Simulation summary

With r2SCAN+rVV10//rev-vdW-DF2, we obtain for the reaction Ru(EtCp)2* → Ru(EtCp)* + (EtCp)* on Ru(10-15) precovered with 11.8 H per nm² (slab cell with a surface area of 1.69 nm²) (remark: the same calculation in rev-vdW-DF2 missed its lab check on clean surfaces' barriers; an adsorbate's ring lies on the surface, and has nearly left its metal; an adsorbed state may be short-lived) an activation energy (E_a) relative to the adsorbed reactant state of 0.52 eV.

Calculations on the decomposition of adsorbed SiCl₄ to adsorbed SiCl₃ and adsorbed Cl on silicon-terminated NiSi₂(111) with 15.6 preadsorbed silicon atoms per square nanometer (slab cell with a surface area of 1.15 nm²) with optB88-vdW//rev-vdW-DF2 (remark: the same calculation in rev-vdW-DF2 missed its lab check on clean surfaces' barriers) yield an activation energy (E_a) relative to the adsorbed reactant state of 0.58 eV, a saddle-point energy with respect to the gaseous reactant of 0.12 eV and a ΔE_a,app (covered − clean), with gas-phase reference states of 0.02 eV.

Calculations on the reaction CN* → C* + N* on Ir(211) precovered with 3.7 CHC per nm² (slab cell with a surface area of 1.09 nm²) with r2SCAN+rVV10//rev-vdW-DF2 (remark: the same calculation in rev-vdW-DF2 missed its lab check on clean surfaces' barriers; the barrier may be far too high, as the path may not begin at the reactant's lowest pose; the layer rearranges into a higher form than its reference, and a lower one may exist; the search may have missed a lower arrangement of the layer) yield an activation energy (E_a) relative to the adsorbed reactant state of 2.16 eV, a reverse activation energy relative to the separately adsorbed products of 1.58 eV and a ΔE_a,app (covered − clean), with gas-phase reference states of 1.48 eV.

With RPBE//rev-vdW-DF2, we obtain for the reaction AlH(hfac)* → AlH* + hfac* on Al/Cu-terminated θ-CuAl2(101) (hfac: hexafluoroacetylacetonate) (remark: the saddle has no imaginary mode on a rigid slab) an activation energy (E_a) relative to the adsorbed reactant state of 1.34 eV.